Q: What does rev-vdW-DF2 give for an ordered monolayer of the carboxylic acid C7H5F9O2 (R-COOH → RCOO* + H*, R = 1H,1H,2H,2H-perfluorohexyl, H* on a surface anion) on clean monoclinic HfO$_{2}$($\bar{1}$11) (molecular coverage 2.29 nm⁻², 1 per periodic cell) (remark: this kind of calculation missed its lab check; such changes were mostly too negative)?
A: The ΔWF upon coating (vacuum-level offset, band bending not included) is -0.39 eV.

Q: What does optB88-vdW on rev-vdW-DF2 geometries give for an ordered monolayer of the carboxylic acid C13H26O2 (R-COOH → RCOO* + H*, R = dodecyl, H* on a surface anion) on clean rutile TiO$_{2}$(110) slab (molecular coverage 5.23 nm⁻², 2 per periodic cell) (remark: this kind of calculation missed its lab check; sensitive to the slab's thickness; such changes were mostly too negative; not every molecule is bonded to the surface; protons moved, so the layer isn't quite the equation's product)?
A: The ΔWF upon coating (vacuum-level offset, band bending not included) is -1.98 eV.